Computed values

[r²SCAN] CdAl4AsP3S (space group Pm): hole eff. mass (directional harmonic avg.) = 0.426 m0, 50th-percentile optical transition energy = 5.293 eV, mixing energy relative to CdAl4P4S and CdAl4As4S in the R3m structure = 2.278 meV atom⁻¹
[r2SCAN+rVV10] InAlS2 (space group Pnma): hole eff. mass (directional harmonic avg.) = 0.446 m0
[LDA] Ga4Al2SeS5 (space group Cm): hole eff. mass (directional harmonic avg.) = 0.501 m0
[r²SCAN] InAlBP3 (space group Pmn21): hole eff. mass (directional harmonic avg.) = 0.277 m0
[vdW-DF3-opt2] copper bismuth oxide CuBi3O6 (space group P2/m) (remark: doubtful): hole eff. mass (directional harmonic avg.) = 2.451 m0
[MS2] calcium palladium oxide CaPdO3 (space group Cmcm): hole eff. mass (directional harmonic avg.) = 2.202 m0
[r²SCAN] GaB4P4Sb (space group I-4): hole eff. mass (directional harmonic avg.) = 0.337 m0
[HSE06] magnesium manganese chloride Mg2MnCl6 (space group C2/m) (remark: doubtful): hole eff. mass (directional harmonic avg.) = 1.306 m0
[LDA] ordered Mg0.5Zn0.5Ag2SiS4 (space group Amm2) (remark: doubtful): hole eff. mass (directional harmonic avg.) = 1.018 m0
[rev-vdW-DF2] 2H-SnS2 (space group P-3m1), sheet, 3 layers: hole eff. mass (directional harmonic avg.) = 1.956 m0
[GGA-PBEsol] ordered Cs0.5Rb0.5AuS0.5Se0.5 (space group Pm) (remark: doubtful: it relaxed to a cell whose proportions differ from the given one's by over 8%): hole eff. mass (directional harmonic avg.) = 0.317 m0
[BEEF-vdW] indium gallium aluminum phosphide InGa3Al2P6 (space group C2): hole eff. mass (directional harmonic avg.) = 0.266 m0